diffusive transport of oxygen in the bulk of molybdenum by r2SCAN (remark: this method missed its lab check; the saddle lies below the minimum in this method, so it's no true barrier) -> migration barrier of the interstitial O -0.02 eV
O diffusion along the Σ5 (001) twist grain boundary in fcc Rh by r2SCAN (remark: this method missed its lab check) -> migration barrier of the interstitial O (along [310]) 1.21 eV, migration barrier of the interstitial O (along [-130]) 1.21 eV